formula, space group, case, theory, remark, isotropic component of the sulfur-33 hyperfine interaction [MHz], b(³³S) [A∥ = a + 2b] [MHz]
α-quartz SiO2, P3221, "Cu in an interstitial position paired with S at the O position, charge 0, spin 1/2, about C1 symmetry, nucleus: S with 2 Si at 2.04 to 2.42 Å and 1 Cu at 2.22 Å, part of the defect, 2.22 Å from the atom with the most spin", r2SCAN on HSE06 geometries, this charge is never the stable one; the isotropic part lacks core polarization, 81.2, 23.4